First-principles data

ZrSe2/WS2 van der Waals heterostructure / HSE06 with r2SCAN's spin-orbit shift / calculated lower sheet's gap 2.044 eV / calculated upper sheet's gap 1.075 eV
HfSe2 on GaSe / HSE06 with r2SCAN's spin-orbit shift / calculated lower sheet's gap 2.983 eV / calculated upper sheet's gap 1.132 eV
WTe2/WSTe van der Waals heterostructure / HSE06 with r2SCAN's spin-orbit shift / calculated lower sheet's gap 1.649 eV / calculated upper sheet's gap 1.139 eV
Mo0.5W0.5Se2/PtSSe van der Waals heterostructure / HSE06 with r2SCAN's spin-orbit shift / calculated lower sheet's gap 2.111 eV / calculated upper sheet's gap 1.759 eV